DFT results

methylated a-SiO$_{2}$ slab modeling SiOCH, bearing 2.8 Si-CH$_{3}$ groups and 1.4 OH groups per nm², bis(dimethylamino)dimethylsilane adsorbed, supercell area of 1.45 nm²
functional: ωB97M-V//r2SCAN+rVV10
remark: not checked against measurements; one patch of a glass that a learned potential made; the slab may have a lower form
adsorption energy for molecular (undissociated) adsorption, negative if favourable: -0.90 eV